RPBE ΔSCF on r2SCAN+rVV10 geometries gives a surface W atom (bonded to 10 W, and to Cl and Hf of the adsorbate; 0.1 Å above the adsorbate-free surface's top heavy atom; one of 3 alike) beside intact adsorbed HfCl4 on bare W(110) surface (coverage 0.88 per nm²) (remark: its lab check passed, but had no case like this) a BE(W 4f7/2) relative to the Fermi edge with single-line experimental calibration of 31.32 eV and a W 4f7/2 BE shift from the substrate signal of -0.07 eV.